DFT results

As measured, Ge3N4 (phase not stated) has a formation enthalpy of -15.7 kcal/mol (298 K). According to DFT (LDA), β-germanium nitride [P6₃/m, #176] (remark: doubtful) has a formation energy of -0.33 eV atom⁻¹. At the DFT-PBEsol level, rhombohedral ScIn₂GaO₆ [R3, #146] shows a formation energy of -2.19 eV atom⁻¹. At the DFT-PBE level, hexagonal Tm₂Co₁₂P₇ [P-6, #174] shows a formation energy of -0.82 eV atom⁻¹. At the DFT-PBEsol level, tetragonal LiVH₄ [I4₁md, #109] (remark: not the ground state) shows a formation energy of 0.00 eV atom⁻¹. According to MACE-MPA-0 (machine-learned potential), orthorhombic ordered W₀.₂₅Mo₀.₇₅N [Fdd2, #43] has a formation energy of -0.34 eV atom⁻¹. At the r2SCAN+rVV10 level, Sb2Sr2CaFe2O8 [I4/mmm] (remark: doubtful: it includes the strain energy of another functional's geometry) shows a formation energy of -1.99 eV atom⁻¹. According to PET-MAD-S 1.6 (machine-learned potential), filled skutterudite LaOs₄P₁₂ has a formation energy of -0.70 eV atom⁻¹. According to DFT-PBEsol, monoclinic Si₈C₇Ge [Pm, #6] (remark: doubtful: it includes the strain energy of another functional's geometry) has a formation energy of -0.03 eV atom⁻¹. According to PBE+D4, Ga5AlAs6 [R3] (remark: doubtful: it includes the strain energy of another functional's geometry) has a formation energy of -0.31 eV atom⁻¹. At the RPBE level, orthorhombic ordered TaMoGe₁.₅Si₂.₅ [Amm2, #38] (remark: doubtful: it includes the strain energy of another functional's geometry) shows a formation energy of -0.26 eV atom⁻¹. According to DFT-PBE, orthorhombic Ag₂CdSiSe₄ [Aem2, #39] has a formation energy of -0.35 eV atom⁻¹. According to PBE+D3(BJ), rhombohedral CuBiAsCl [R3m, #160] has a formation energy of -0.17 eV atom⁻¹. At the r2SCAN+D3(BJ) level, rhombohedral ordered In₀.₅Ga₀.₅AlSe₃ [R3, #146] (remark: doubtful: it includes the strain energy of another functional's geometry) shows a formation energy of -0.74 eV atom⁻¹. Experimentally, LaAlO3 (perovskite, R-3c) has a formation enthalpy of -1801.6 kJ/mol (298 K). According to SCAN, LaAlO3 [P3m1] has a formation energy of -3.09 eV atom⁻¹. At the DFT-PBEsol level, monoclinic ordered W₀.₇₅Mo₀.₂₅ZrSi₂ [Pm, #6] shows a formation energy of -0.49 eV atom⁻¹. According to PET-OMat-S (machine-learned potential), Al2Mo [Fm-3m] has a formation energy of 0.45 eV atom⁻¹. According to DFT-r2SCAN, orthorhombic Nb₅MoN₆ [Amm2, #38] (remark: doubtful: it includes the strain energy of another functional's geometry) has a formation energy of -1.19 eV atom⁻¹. According to DFT-PBE, rhombohedral SnSi₆C₇ [R3m, #160] (remark: doubtful: it includes the strain energy of another functional's geometry) has a formation energy of 0.01 eV atom⁻¹. At the DFT-PBE level, tetragonal LaPdBiSb [P4/nmm, #129] shows a formation energy of -0.84 eV atom⁻¹. At the DFT-r2SCAN level, rhombohedral RuNiCu₂ [R3m, #160] (remark: doubtful: it includes the strain energy of another functional's geometry) shows a formation energy of 0.15 eV atom⁻¹. At the DFT (LDA) level, rhombohedral LaB₃C₃ [R3m, #160] shows a formation energy of -0.10 eV atom⁻¹. At the PW91 level, tetragonal ordered Nb₀.₅Ta₀.₅C [P4/mmm, #123] shows a formation energy of -0.69 eV atom⁻¹. At the PET-OMAD-S (machine-learned potential) level, tetragonal CuSn₂SbBr₈ [P4mm, #99] (remark: doubtful: it includes the strain energy of another functional's geometry) shows a formation energy of -0.51 eV atom⁻¹. According to DFT-r2SCAN, tetragonal CdGePb₂O₄ [I4mm, #107] (remark: doubtful: it includes the strain energy of another functional's geometry) has a formation energy of -1.10 eV atom⁻¹.